Calculated properties

formula & symmetry & system & functional & result \\
\hline
monoclinic LaAs2P3 & P21/m, No. 11 & electron transport & HSE06+SOC & largest ratio of power factor to scattering time at 300 K 5.7 ×10¹⁰ W/(m K² s); largest ratio of power factor to scattering time at 600 K 14 ×10¹⁰ W/(m K² s); largest ratio of power factor to scattering time at 900 K 26 ×10¹⁰ W/(m K² s) \\
monoclinic Mg3SeS2 & Cc, No. 9 & at 300 K & r2SCAN & frequency at which the normalised accumulated lattice thermal conductivity for 100 nm crystallites reaches 50% 74 cm⁻¹; frequency at which the normalised accumulated lattice thermal conductivity for 100 nm crystallites reaches 90% 173 cm⁻¹ \\
orthorhombic InO(OH) & Pmn21, No. 31 & - & r2SCAN & rms displacement u_rms of H along [100] at T = 298 K 0.139 Å; √⟨u_b²⟩ of H at 298 K 0.121 Å; rms vibrational amplitude of hydrogen in the c direction at 298 K 0.122 Å \\
monoclinic TlTbP2Se6 & P21, No. 4 & at 300 K & r2SCAN+rVV10 & lattice thermal conductivity (k_L) 0.69 W/(m·K); lattice thermal conductivity κ_pure of isotopically pure material 0.70 W/(m·K); phonon thermal conductivity κ_ph in grains of size 100 nm 0.50 W/(m·K); lattice heat diffusivity 0.47 mm²/s; C_V 1.47 MJ/(m³ K); anharmonic phonon linewidth as a percentage of phonon frequency (weighted by heat capacity) 2.2 \\
triclinic ZnIn2Te2S2 & P1, No. 1 & - & r2SCAN and r2SCAN+rVV10 & electronic contribution to the dielectric constant 7.28; ionic dielectric constant ε_ion 3.45; n 2.70; birefringence Δn 0.185; below-bandgap Fresnel reflectance 0.211; electronic polarizability 32.2 Å³ per formula unit \\
orthorhombic Na2NiO2 & Cmc21, No. 36 & - & r2SCAN+U & total (electronic + ionic) dielectric constant 7.3 \\
orthorhombic TmPdAs & Pnma, No. 62 & - & HSE06 & intrinsic carrier concentration at 300 K 5.7e+18 per cm³; intrinsic carrier concentration at 600 K 2.2e+19 per cm³; intrinsic carrier concentration at 900 K 4.7e+19 per cm³ \\
rock-salt SrTe & Fm-3m & electrons & r2SCAN+SOC & thermoelectric power (TEP) at 300 K with doping of 1e+18 per cubic centimetre -482 uV/K; thermoelectric power (TEP) at 300 K with doping of 1e+19 per cubic centimetre -286 uV/K; thermoelectric power (TEP) at 300 K with doping of 1e+20 per cubic centimetre -115 uV/K; thermoelectric power (TEP) at 300 K with doping of 1e+21 per cubic centimetre -28 uV/K \\